1. TiZn2 (I4/mmm): LDA density of states within about 0.4 eV of the Fermi level 0.662 states/eV per atom
2. ZrTa8AlC6 (P-6m2), biaxially strained by +1.6% in the (0001) plane: PBE density of states within about 0.4 eV of the Fermi level 0.401 states/eV per atom
3. Mo3ReS8 (Pmm2): GFN1-xTB (tight binding) (remark: doubtful: it relaxed to a cell whose proportions differ from the given one's by over 8%) density of states within about 0.4 eV of the Fermi level 0.272 states/eV per atom
4. Sr2Au3Sb3O8 (R32), on the lattice of Ba2Au3Sb3O8: WC density of states within about 0.4 eV of the Fermi level 0.381 states/eV per atom
5. CrMo3N2 (C2/m), constrained to the WMo3N2 lattice: LDA (remark: doubtful) density of states within about 0.4 eV of the Fermi level 0.749 states/eV per atom
6. Hf2WTiO8 (Cmm2), -3.6% uniaxial strain parallel to [001]: SCAN density of states within about 0.4 eV of the Fermi level 0.386 states/eV per atom, spin polarisation near the Fermi level 36.81 %, largest spin moment on one atom 0.323 μB
7. Ag12Sn3Sb (Pmm2): LAK density of states within about 0.4 eV of the Fermi level 0.234 states/eV per atom
8. ZrTiGe2S8 (Immm): PBE density of states within about 0.4 eV of the Fermi level 0.211 states/eV per atom